RPA@r2SCAN predicts that KLiInAs in R3m has an energy of formation of -0.5 eV per atom.
PET-OMat-S+D3(BJ) (machine-learned potential) gives CuHg2InS4 in No. 8 an energy of formation of -0.3 eV per atom.
PET-OMat-S (machine-learned potential) predicts that Ca2Ni3PdGe2P2 in No. 5 has an energy of formation of -0.7 eV per atom.
r²SCAN predicts that Ga2In5As2Sb5 in R3m has an energy of formation of -0.3 eV per atom.
GGA-PBEsol predicts that ordered GaP0.4As0.6 in No. 119 has an energy of formation of -0.3 eV per atom.
r²SCAN gives Ba2ZrS2Te2 in No. 139 an energy of formation of -2.0 eV per atom.
HSE gives Ru2CoPt4Al in No. 123 (remark: not the ground state; doubtful) an energy of formation of -0.4 eV per atom.
GGA-PBEsol gives CaAgAs in P-6m2 an energy of formation of -0.7 eV per atom.
DFT-LDA predicts that Sr5Se2S2Te in Immm (remark: doubtful: it includes the strain energy of another functional's geometry) has an energy of formation of -2.2 eV per atom.
GGA-PBEsol gives TiCrNi6 in No. 25 an energy of formation of -0.2 eV per atom.
PET-MAD-S 1.6 (machine-learned potential) gives Cs2ZnSi in Cmcm an energy of formation of -0.1 eV per atom.
r²SCAN gives Ag2CdSnSe3Te in No. 38 an energy of formation of -0.3 eV per atom.
r²SCAN gives ordered Mg0.25Zn0.75Te in No. 215 an energy of formation of -0.7 eV per atom.
SevenNet-0 (machine-learned potential) gives BaLa5Te8 in I-4 an energy of formation of -1.7 eV per atom.
PBEsol+SOC predicts that Ge9Si2C in No. 156 (remark: doubtful: it includes the strain energy of another functional's geometry) has an energy of formation of 0.3 eV per atom.
r²SCAN gives Nb2W5 in No. 166 an energy of formation of -0.1 eV per atom.
GGA-PBEsol gives Y6Sc2O in Fm-3m an energy of formation of -0.6 eV per atom.
SevenNet-0 (machine-learned potential) predicts that CeLaCd3Pb3 in No. 115 has an energy of formation of -0.4 eV per atom.
MS0 gives AgSn2Se3 in No. 71 (remark: doubtful: it includes the strain energy of another functional's geometry) an energy of formation of -0.3 eV per atom.
PET-OMAD-S (machine-learned potential) gives MgZn3S2Se2 in No. 42 an energy of formation of -0.9 eV per atom.
r²SCAN predicts that ScAgSi in No. 189 has an energy of formation of -0.6 eV per atom.
PET-MAD-S 1.6 (machine-learned potential) gives Pb4CdS3Se2 in No. 160 an energy of formation of -0.7 eV per atom.
r²SCAN gives SrPt2Zn3 in C2/m an energy of formation of -0.6 eV per atom.
r2SCAN+rVV10 gives C8H7SbTe2 in No. 4 (remark: doubtful: it includes the strain energy of another functional's geometry) an energy of formation of 0.3 eV per atom.